compound & case & method & remark & result \\
\hline
pristine W(110) & C atom (in C10H9ClHf; bonded to H, 2 C and Hf, and to W of the surface; one of 2 alike) of reacted HfCp2Cl2 (split into C10H9ClHf (on W), H (on W) and Cl (on W)), at a coverage of 0.88/nm² & PBEsol ΔSCF on r2SCAN+rVV10 geometries & its lab check passed, but had no case like this; other products may be lower & BE(C 1s) relative to the Fermi edge with single-line experimental calibration 284.82 eV \\
OH- and H-passivated Si(100)-2×1 (one of each per dimer, OH lining one side of the row and H the other) & C atom (in C4F5; bonded to 2 F and C; 1.1 Å above the adsorbate-free surface's top heavy atom) of reacted hexafluorobutadiene (split into C4F5 (on Si) and F (on Si)), at a coverage of 0.85/nm² & r2SCAN ΔSCF on r2SCAN+rVV10 geometries & its lab check passed, but had no case like this; other products may be lower; less sure, as electrons probably drifted into a level that the hole pulls down & BE(C 1s) relative to E$_{vac}$ of the surface prior to adsorption (single-line experimental calibration) 293.64 eV \\
pristine Ir(111) & C atom (in CH3; bonded to 3 H, and to 2 Ir of the surface; one of 2 alike) of reacted SiMe3(NHSiMe3) (split into C4H13NSi2 (on Ir) and 2 × CH3 (on Ir)), at a coverage of 0.98/nm² & r2SCAN ΔSCF on r2SCAN+rVV10 geometries & its lab check passed, but had no case like this; other products may be lower & BE(C 1s) relative to the Fermi edge with single-line experimental calibration 284.45 eV \\
amorphous HfO$_{2}$ bearing 6.7 OH groups per square nanometer & C atom (bonded to O and 2 C) of intact adsorbed hexafluoroacetylacetone (enol), at a coverage of 0.84/nm² & r2SCAN ΔSCF on r2SCAN+rVV10 geometries & its lab check passed, but had no case like this; one small patch, and a learned potential made the glass; at best metastable, as a reacted form is lower; a bond of the surface opens & BE(C 1s) relative to E$_{vac}$ of the surface prior to adsorption (single-line experimental calibration) 291.87 eV \\
gaseous bis(ethylcyclopentadienyl)magnesium (Mg(EtCp)2) & C atom (bonded to H, 2 C and Mg; C-C 1.42 Å, C-Mg 2.32 Å; one of 4 alike), isolated molecule & RPBE ΔSCF on r2SCAN+rVV10 geometries & its lab check passed, but lacked some of these elements & C 1s CEBE (vs. vacuum, calibrated to one measured line) 289.55 eV; shift in C 1s core ionisation energy relative to carbon attached to 4 H in CH$_{4}$ gas -1.29 eV \\
α-cristobalite SiO2(101) with 4.9 single silanols per nm² & C atom (in C2H9N2Si; bonded to 3 H and Si; one of 2 alike) of the adsorbed product of the step O-SiMe2(NMe2)* + N2H4 → O-SiMe2(NHNH2)* + HNMe2 (earlier: SiMe2(NMe2)2 binds at O-H and loses NMe2 as HNMe2), coverage 0.61 per nm² & r2SCAN ΔSCF on r2SCAN+rVV10 geometries & its lab check passed, but had no case like this; the product may have lower forms & BE(C 1s) relative to E$_{vac}$ of the surface prior to adsorption (single-line experimental calibration) 290.07 eV \\
amorphous Si3N4 with 4.3 NH2 and 4.3 NH per nm² & C atom (in C6H10; bonded to 2 C, and to N of the surface) of reacted 3-hexyne (inserted into a surface Si-N bond), coverage 0.86 per nm² & HSE06 ΔSCF on r2SCAN+rVV10 geometries & its lab check passed, but had no case like this; one small patch, and a learned potential made the glass; the surface is metastable, as it has a lower form; other products may be lower & BE(C 1s) relative to E$_{vac}$ of the surface prior to adsorption (single-line experimental calibration) 289.32 eV \\
gaseous 1-isopropylcyclopentadiene (iPrCpH) & C atom (bonded to H and 3 C), isolated gas-phase molecule & RPBE ΔSCF on r2SCAN+rVV10 geometries & - & C 1s CEBE (vs. vacuum, calibrated to one measured line) 290.62 eV; shift in C 1s core ionisation energy relative to carbon attached to 4 H in CH$_{4}$ gas -0.22 eV \\